Simulation summary

r2SCAN+rVV10 predicts that Co$_4$Sb$_9$As$_3$ (#146) has a shear modulus of 72 GPa and a Young's modulus of 174 GPa.